{"formula": "Mg3 Nb2 O8", "sg": "C2/m", "case": "-3% uniaxial strain along [100]", "xc": "mBJ", "median optical transition energy [eV]": 9.214}
{"formula": "Hf1 Mo4 O16 Zr1", "sg": "C2", "xc": "GGA-PBEsol", "median optical transition energy [eV]": 6.384}
{"formula": "K2HfHF5", "sg": "Amm2", "case": "at 4 GPa", "xc": "GGA-PBEsol", "median optical transition energy [eV]": 11.78}
{"formula": "Ge", "sg": "P4₃2₁2", "case": "+3% biaxial strain in the (100) plane, other dimensions held", "xc": "GGA-PBEsol", "median optical transition energy [eV]": 1.835, "E(ε) − E(0) [meV per atom]": 15.59, "mean in-plane stress (negative in compression) [GPa]": 3.829}
{"formula": "Ba1 Cu2 Ge1 S4", "sg": "I4̄2m", "xc": "RS-DDH", "median optical transition energy [eV]": 6.769}
{"formula": "Bi2 Hf1 O6 Pb1", "sg": "R3", "xc": "HSE06+BSE", "median optical transition energy [eV]": 5.682}
{"formula": "Zr2Pd2InP", "sg": "I-42d", "xc": "GGA-PBEsol", "median optical transition energy [eV]": 2.434}
{"formula": "Al1 Ga4 P5", "sg": "I4̄m2", "case": "at 1.5 GPa", "xc": "GGA-PBEsol", "median optical transition energy [eV]": 4.513}
{"formula": "Ag2 As1 F5 O1", "sg": "Imm2", "xc": "GGA-PBEsol", "median optical transition energy [eV]": 9.112}
{"formula": "Br2 Ge1 Se1 Sr4", "sg": "P2/m", "xc": "r²SCAN", "median optical transition energy [eV]": 2.958}
{"formula": "Ga2 S2 Se1 Te1 Zn1", "sg": "P1", "case": "+1.6% uniaxial strain along [001], other dimensions held", "xc": "GGA-PBEsol", "median optical transition energy [eV]": 4.753, "E(ε) − E(0) [meV per atom]": 1.674, "uniaxial stress (tension positive) [GPa]": 1.574}
{"formula": "Fr3NaBrCl3", "sg": "Amm2", "xc": "GGA-PBEsol", "median optical transition energy [eV]": 9.471}
{"formula": "O2 Pb1 S2 Sr1 Zn2", "sg": "P3m1", "case": "+2.4% uniaxial strain along [11-20]", "xc": "rev-vdW-DF2", "median optical transition energy [eV]": 5.394, "E(ε) − E(0) [meV per atom]": 2.554, "uniaxial stress (tension positive) [GPa]": 1.811}
{"formula": "Cl1 In1 Se1", "sg": "Pmmn", "case": "on the lattice of ScSeCl", "xc": "MS1", "median optical transition energy [eV]": 5.717}
{"formula": "F3 In2 N3 Sc2", "sg": "C2", "xc": "GGA-PBEsol", "median optical transition energy [eV]": 5.381}
{"formula": "Bi2 Ca5 O2", "sg": "P4/mmm", "case": "+1.2% biaxial strain in the (001) plane", "xc": "G0W0+BSE", "median optical transition energy [eV]": 4.428}
{"formula": "Ag1 Ca2 Cl6 Li1", "sg": "R3", "case": "at 2 GPa", "xc": "r²SCAN", "median optical transition energy [eV]": 9.835}
{"formula": "Al3 B3 N3 P2 Sb1", "sg": "P31m", "case": "+1.5% biaxial strain in the (0001) plane", "xc": "GGA-PBEsol", "median optical transition energy [eV]": 5.147, "E(ε) − E(0) [meV per atom]": 6.143, "mean in-plane stress (negative in compression) [GPa]": 5.511}
{"formula": "As1 Bi1 S3 Se2 Sn2", "sg": "Cm", "xc": "r²SCAN", "median optical transition energy [eV]": 1.230}
{"formula": "Ag1 Cs2 F6 Sb1", "sg": "Fm3̄m", "case": "on the lattice of Cs2KSbF6", "xc": "r²SCAN", "median optical transition energy [eV]": 9.227}
{"formula": "Cd1 I3", "sg": "C2", "xc": "r²SCAN+rVV10", "median optical transition energy [eV]": 5.316}
{"formula": "CuNbO3", "sg": "P21/c", "case": "-2% biaxial strain in the (001) plane", "xc": "GGA-PBEsol", "median optical transition energy [eV]": 3.490, "E(ε) − E(0) [meV per atom]": 6.985, "mean in-plane stress (negative in compression) [GPa]": -4.895}
{"formula": "Mg1 O1", "sg": "P3m1", "case": "on the lattice of ZnO", "xc": "HSE06+BSE", "median optical transition energy [eV]": 8.072}
{"formula": "α-PbO2-type SnO2", "sg": "Pbcn", "xc": "SCAN", "median optical transition energy [eV]": 9.566}